{"formula": "Cd2IP", "sg": "#122", "xc": "r2SCAN", "crystal density [g/cc]": 4.93, "E_compound − E_competing phases [meV/atom]": -14, "cohesive energy Ec [eV per atom]": 2.09}